Relaxed structures from a DFT study of the reaction SiH3CH3(g) + H* → SiH2CH3* + H2(g) (exchange with a surface group; the two bonds swap partners) at a surface Ge atom on H-covered Ge(111)

They can include metastable forms and reference structures, such as a clean host or a free molecule. Learned potentials proposed many of the starting structures, and made any amorphous part.

A slab (CGe72H24Si), relaxed in r2SCAN+rVV10 with the first 27 atoms held:
98
Lattice="12.0007 0 0 -6.0004 10.3929 0 0 0 30" pbc="T T F"
H 0 0 6
H 4 0 6
H 8.001 0 6
H -2 3.464 6
H 2 3.464 6
H 6 3.464 6
H -4 6.929 6
H 0 6.929 6
H 4 6.929 6
Ge 0 0 7.54
Ge 4 0 7.54
Ge 8.001 0 7.54
Ge -2 3.464 7.54
Ge 2 3.464 7.54
Ge 6 3.464 7.54
Ge -4 6.929 7.54
Ge 0 6.929 7.54
Ge 4 6.929 7.54
Ge 0 2.309 8.357
Ge 4 2.309 8.357
Ge 8.001 2.309 8.357
Ge -2 5.774 8.357
Ge 2 5.774 8.357
Ge 6 5.774 8.357
Ge -4 9.238 8.357
Ge 0 9.238 8.357
Ge 4 9.238 8.357
Ge 0.003 2.31 10.795
Ge 4.003 2.308 10.793
Ge 8.003 2.308 10.793
Ge -1.997 5.772 10.795
Ge 2.002 5.772 10.795
Ge 6.003 5.77 10.794
Ge -3.995 9.237 10.794
Ge 0.002 9.237 10.794
Ge 4 9.237 10.794
Ge 2.005 1.154 11.611
Ge 6.004 1.153 11.611
Ge 10.004 1.154 11.611
Ge 0.004 4.618 11.618
Ge 4.003 4.615 11.612
Ge 8.006 4.615 11.612
Ge -1.993 8.08 11.614
Ge 2.001 8.08 11.614
Ge 6.004 8.081 11.602
Ge 6.007 8.079 14.042
Ge 2.007 1.153 14.057
Ge 6.007 1.151 14.056
Ge 10.007 1.153 14.056
Ge 0.006 4.617 14.067
Ge 4.005 4.613 14.058
Ge 8.008 4.613 14.058
Ge -1.99 8.078 14.061
Ge 2.002 8.078 14.061
Ge -1.991 3.459 14.885
Ge 2.007 3.46 14.886
Ge 6.008 3.459 14.876
Ge -3.995 6.925 14.861
Ge 0.008 6.923 14.898
Ge 4.011 6.925 14.861
Ge -5.992 10.385 14.862
Ge -1.993 10.389 14.873
Ge 2.009 10.389 14.872
Ge -1.988 3.457 17.33
Ge 2.008 3.456 17.331
Ge 6.01 3.459 17.317
Ge -3.996 6.925 17.296
Ge 0.01 6.924 17.349
Ge 4.014 6.924 17.297
Ge -5.991 10.382 17.299
Ge -1.993 10.389 17.312
Ge 2.011 10.39 17.312
Ge 0.011 2.287 18.102
Ge 4.013 2.302 18.103
Ge 8.01 2.303 18.103
Ge -2.007 5.771 18.099
Ge 2.028 5.77 18.101
Ge 6.011 5.771 18.09
Ge -3.991 9.23 18.088
Ge 0.011 9.244 18.102
Ge 4.013 9.229 18.087
H 0.013 2.229 19.64
H 4.02 2.295 19.645
H 8.008 2.296 19.646
H -2.072 5.786 19.638
H 2.1 5.784 19.64
H 6.014 5.78 19.632
H -3.993 9.223 19.631
H 4.019 9.222 19.63
H 0.013 9.278 19.643
H 0.012 4.515 20.592
H -0.869 7.344 21.333
H 0.896 7.352 21.32
Si 0.029 5.118 21.948
C 0.019 6.983 21.854
H 1.247 4.631 22.647
H -1.165 4.621 22.68
H 0.024 7.42 22.854

A slab (CGe72H24Si), relaxed in r2SCAN+rVV10 with the first 27 atoms held:
98
Lattice="12.0007 0 0 -6.0004 10.3929 0 0 0 30" pbc="T T F"
H 0 0 6
H 4 0 6
H 8.001 0 6
H -2 3.464 6
H 2 3.464 6
H 6 3.464 6
H -4 6.929 6
H 0 6.929 6
H 4 6.929 6
Ge 0 0 7.54
Ge 4 0 7.54
Ge 8.001 0 7.54
Ge -2 3.464 7.54
Ge 2 3.464 7.54
Ge 6 3.464 7.54
Ge -4 6.929 7.54
Ge 0 6.929 7.54
Ge 4 6.929 7.54
Ge 0 2.309 8.357
Ge 4 2.309 8.357
Ge 8.001 2.309 8.357
Ge -2 5.774 8.357
Ge 2 5.774 8.357
Ge 6 5.774 8.357
Ge -4 9.238 8.357
Ge 0 9.238 8.357
Ge 4 9.238 8.357
Ge 0.001 2.309 10.794
Ge 4.002 2.309 10.795
Ge 8.002 2.309 10.794
Ge -1.998 5.772 10.795
Ge 2.002 5.773 10.795
Ge 6.001 5.773 10.795
Ge -4 9.24 10.794
Ge 0.001 9.238 10.794
Ge 4.002 9.238 10.794
Ge 2.003 1.156 11.614
Ge 6.003 1.154 11.611
Ge 10.003 1.154 11.611
Ge 0.005 4.616 11.613
Ge 4.002 4.617 11.615
Ge 8.003 4.618 11.611
Ge -1.999 8.082 11.606
Ge 2.003 8.083 11.61
Ge 6.003 8.082 11.61
Ge -1.999 8.082 14.049
Ge 2.004 1.157 14.061
Ge 6.005 1.154 14.057
Ge 10.005 1.153 14.057
Ge 0.008 4.614 14.06
Ge 4.003 4.616 14.063
Ge 8.005 4.617 14.056
Ge 2.005 8.082 14.055
Ge 6.005 8.081 14.055
Ge -1.994 3.462 14.873
Ge 2.007 3.462 14.896
Ge 6.007 3.463 14.878
Ge -3.994 6.926 14.872
Ge 0.002 6.928 14.862
Ge 4.007 6.927 14.874
Ge -5.994 10.39 14.873
Ge -1.994 10.389 14.869
Ge 2.006 10.391 14.874
Ge -1.992 3.461 17.313
Ge 2.009 3.461 17.347
Ge 6.009 3.462 17.32
Ge -3.994 6.925 17.313
Ge 0.001 6.93 17.298
Ge 4.01 6.928 17.315
Ge -5.993 10.39 17.313
Ge -1.993 10.388 17.308
Ge 2.007 10.39 17.315
Ge 0.002 2.302 18.106
Ge 4.018 2.297 18.105
Ge 8.01 2.306 18.099
Ge -1.991 5.77 18.093
Ge 2.001 5.785 18.087
Ge 6.01 5.772 18.102
Ge -3.991 9.234 18.095
Ge 0.007 9.233 18.092
Ge 4.009 9.235 18.097
H -0.023 2.284 19.646
H 4.048 2.257 19.645
H 8.014 2.304 19.642
H -1.98 5.773 19.636
H 1.977 5.84 19.626
H 6.023 5.779 19.643
H -3.987 9.233 19.637
H 0.007 9.224 19.635
H 4.012 9.234 19.64
H 1.94 3.43 20.966
H 3.973 4.707 21.111
Si 2.832 4.168 21.897
H 1.499 6.253 22.042
C 1.904 5.539 22.761
H 3.372 3.198 22.884
H 1.071 5.135 23.339
H 2.557 6.082 23.445

A slab (CGe72H24Si), relaxed in r2SCAN+rVV10 with the first 27 atoms held:
98
Lattice="12.0007 0 0 -6.0004 10.3929 0 0 0 30" pbc="T T F"
H 0 0 6
H 4 0 6
H 8.001 0 6
H -2 3.464 6
H 2 3.464 6
H 6 3.464 6
H -4 6.929 6
H 0 6.929 6
H 4 6.929 6
Ge 0 0 7.54
Ge 4 0 7.54
Ge 8.001 0 7.54
Ge -2 3.464 7.54
Ge 2 3.464 7.54
Ge 6 3.464 7.54
Ge -4 6.929 7.54
Ge 0 6.929 7.54
Ge 4 6.929 7.54
Ge 0 2.309 8.357
Ge 4 2.309 8.357
Ge 8.001 2.309 8.357
Ge -2 5.774 8.357
Ge 2 5.774 8.357
Ge 6 5.774 8.357
Ge -4 9.238 8.357
Ge 0 9.238 8.357
Ge 4 9.238 8.357
Ge 0.001 2.308 10.795
Ge 4.003 2.308 10.795
Ge 8.002 2.308 10.795
Ge -1.999 5.772 10.795
Ge 2.002 5.772 10.796
Ge 6.002 5.772 10.795
Ge -3.998 9.237 10.795
Ge 0.002 9.236 10.795
Ge 4.002 9.236 10.796
Ge 2.003 1.153 11.609
Ge 6.004 1.152 11.611
Ge 10.003 1.153 11.612
Ge 0.003 4.617 11.614
Ge 4.004 4.616 11.613
Ge 8.004 4.616 11.613
Ge -1.996 8.08 11.612
Ge 2.003 8.08 11.613
Ge 6.003 8.08 11.612
Ge 2.004 1.152 14.054
Ge 6.007 1.15 14.058
Ge 10.004 1.151 14.059
Ge 0.004 4.615 14.062
Ge 4.006 4.615 14.06
Ge 8.006 4.615 14.06
Ge -1.994 8.079 14.059
Ge 2.005 8.078 14.061
Ge 6.005 8.079 14.058
Ge -1.994 3.459 14.88
Ge 2.006 3.459 14.876
Ge 6.008 3.458 14.878
Ge -3.993 6.924 14.876
Ge 0.007 6.924 14.882
Ge 4.007 6.922 14.879
Ge -5.994 10.388 14.871
Ge -1.996 10.39 14.869
Ge 2.007 10.387 14.878
Ge -1.994 3.457 17.322
Ge 2.007 3.46 17.317
Ge 6.01 3.456 17.32
Ge -3.992 6.923 17.317
Ge 0.008 6.925 17.326
Ge 4.01 6.922 17.32
Ge -5.993 10.388 17.311
Ge -1.996 10.391 17.307
Ge 2.007 10.385 17.32
Ge 0.01 2.302 18.1
Ge 4.008 2.303 18.099
Ge 8.01 2.298 18.107
Ge -1.992 5.768 18.103
Ge 2.011 5.767 18.104
Ge 6.012 5.766 18.101
Ge -3.993 9.234 18.094
Ge 0.001 9.239 18.097
Ge 4.012 9.231 18.098
H 0.014 2.297 19.643
H 4.01 2.297 19.642
H 8.01 2.286 19.65
H -1.994 5.766 19.646
H 2.019 5.755 19.645
H 6.02 5.762 19.643
H -3.992 9.238 19.637
H 4.03 9.233 19.639
H -0.019 9.256 19.636
H 0.748 7.502 21.538
H 2.007 9.553 21.459
H 3.136 7.456 21.81
Si 1.905 8.228 22.124
C 1.697 8.43 23.97
H 0.804 9.016 24.196
H 2.555 8.944 24.406
H 1.599 7.461 24.46

A slab (CGe72H22Si), relaxed in r2SCAN+rVV10 with the first 27 atoms held:
96
Lattice="12.0007 0 0 -6.0004 10.3929 0 0 0 30" pbc="T T F"
H 0 0 6
H 4 0 6
H 8.001 0 6
H -2 3.464 6
H 2 3.464 6
H 6 3.464 6
H -4 6.929 6
H 0 6.929 6
H 4 6.929 6
Ge 0 0 7.54
Ge 4 0 7.54
Ge 8.001 0 7.54
Ge -2 3.464 7.54
Ge 2 3.464 7.54
Ge 6 3.464 7.54
Ge -4 6.929 7.54
Ge 0 6.929 7.54
Ge 4 6.929 7.54
Ge 0 2.309 8.357
Ge 4 2.309 8.357
Ge 8.001 2.309 8.357
Ge -2 5.774 8.357
Ge 2 5.774 8.357
Ge 6 5.774 8.357
Ge -4 9.238 8.357
Ge 0 9.238 8.357
Ge 4 9.238 8.357
Ge 0.003 2.306 10.793
Ge 4.005 2.306 10.794
Ge 8.003 2.308 10.794
Ge -1.997 5.772 10.794
Ge 2.004 5.774 10.794
Ge 6.004 5.771 10.795
Ge -3.998 9.236 10.795
Ge 0.004 9.237 10.795
Ge 4.006 9.236 10.793
Ge 2.005 1.152 11.61
Ge 6.007 1.152 11.61
Ge 10.004 1.152 11.61
Ge 0.005 4.616 11.61
Ge 4.004 4.615 11.611
Ge 8.007 4.616 11.61
Ge -1.994 8.082 11.605
Ge 2.008 8.083 11.611
Ge 6.003 8.079 11.611
Ge -1.991 8.081 14.048
Ge 6.01 1.148 14.056
Ge 2.006 1.153 14.056
Ge 10.007 1.15 14.056
Ge 0.007 4.614 14.056
Ge 4.008 4.614 14.058
Ge 8.008 4.613 14.056
Ge 2.01 8.08 14.058
Ge 6.006 8.08 14.058
Ge -1.99 3.458 14.875
Ge 2.007 3.461 14.876
Ge 6.01 3.458 14.873
Ge -3.989 6.925 14.863
Ge 0.009 6.925 14.866
Ge 4.009 6.92 14.882
Ge -5.992 10.388 14.872
Ge -1.994 10.389 14.866
Ge 2.011 10.388 14.878
Ge -1.989 3.46 17.316
Ge 2.009 3.472 17.319
Ge 6.012 3.454 17.314
Ge -3.983 6.921 17.301
Ge 0.019 6.915 17.306
Ge 4.003 6.918 17.328
Ge -5.989 10.388 17.313
Ge -1.989 10.383 17.304
Ge 2.011 10.383 17.321
Ge 0.013 2.303 18.098
Ge 4.009 2.299 18.089
Ge 8.014 2.301 18.099
Ge -1.984 5.77 18.097
Ge 6.022 5.767 18.088
Ge -3.987 9.228 18.09
Ge 0.009 9.226 18.093
Ge 4.015 9.23 18.105
Ge 2.008 5.771 18.153
H 0.01 2.29 19.641
H 4.013 2.272 19.634
H 8.016 2.306 19.642
H -1.993 5.772 19.64
H 6.061 5.762 19.63
H -3.982 9.225 19.632
H -0.001 9.229 19.634
H 4.024 9.237 19.649
Si 1.848 5.817 20.531
H 0.73 4.909 20.909
H 1.461 7.2 20.926
H 3.763 4.329 21.067
H 4.228 6.03 21.181
C 3.43 5.316 21.393
H 3.276 5.284 22.473
